Calculated properties

According to GGA-PBE, aluminum scandium nitride (Al3ScN4) [P-43m, cubic] (-0.8% strain applied along the [110] axis) has a density of 3.259 g/cm³, a mean distance to the nearest neighbour of 1.944 Å, a shortest distance from N to its first shell of neighbours of 1.926 Å, a longest distance from N to its first shell of neighbours of 2.061 Å and a mean transverse strain of 0.233 %. According to GGA-PBEsol, calcium cadmium zinc antimonide (CaCdZnSb2) [P3m1, trigonal] (biaxial ε_∥ = +1%, (0001) plane) has a strain normal to the (0001) plane of -0.827 %. According to AM05, cubic lead titanium oxide [Pm-3m, cubic] has a theoretical smallest direct gap of 1.613 eV. According to PBEsol+U+D3(BJ), zinc tin oxide (ZnSnO2) [P4mm, tetragonal] (at 2 GPa) has a volume of 14.7 Å³ per atom. At the PET-OMAD-S (machine-learned potential) level, elemental tin [P6/mmm, hexagonal] shows a shear modulus (Hill average) of 27.82 GPa, a Young's modulus (Hill average) of 71.44 GPa, an elastic constant C11 of 108.4 GPa, an elastic constant C12 of 65.91 GPa, an elastic constant C13 of -3.80 GPa and an elastic constant C33 of 162.8 GPa. In the lab, Sn (I41/amd) shows a Young's modulus of 53.94 GPa (polycrystal, 298 K). In the lab, Sn (tetragonal, I41/amd) shows a shear modulus of 18 GPa (298 K). According to LDA (VWN), Ca3O2Se [P-3m1, trigonal] has a mean electron mass of 0.48 electron masses. At the MACE-MPA-0 (machine-learned potential) level, hexagonal La2O2S [P-3m1] shows a lowest optical phonon at the zone centre (negative if imaginary) of 86.30 cm⁻¹. According to DFT-LDA, Mg6S3SeTe2 [Pmm2, orthorhombic] (remark: doubtful) has a hole mass (harmonic mean over directions) of 0.666 m_e. According to HSE, an ultrathin sheet of zirconium lead sulfide (ZrPb3S8) has a theoretical band gap of 0.69 eV. According to WC, CoNiGeSi [P21, monoclinic] (biaxial ε_∥ = +0.8%, (001) plane) has a density of states within about 0.2 eV of the Fermi level of 0.466 states/eV per atom, an energy relative to the unstrained cell of 1.352 meV/atom and a mean in-plane stress, positive in tension of 2.132 GPa. According to PBE0@PBE, BaCaHfZrO6 [Pmmm, orthorhombic] (at 6 GPa) has a theoretical band gap of 6.03 eV. At the GGA-PBE level, zirconium aluminum nitride (Zr2AlN3) [C2/m, monoclinic] (cell parameters taken from Zr2VN3) shows a theoretical band gap of 0.00 eV.